First-principles data

monoclinic HfO2 in P21/c, S on O's site next to Ti on Hf's site, charge +2, on the O site with 3 Hf at 2.04 to 2.14 Å | r2SCAN meta-GGA | net Bader charge of one hafnium atom located 3.9 Å from the centre of the defect 2.65 e | net Bader charge of one oxygen atom located 4.8 Å from the centre of the defect -1.32 e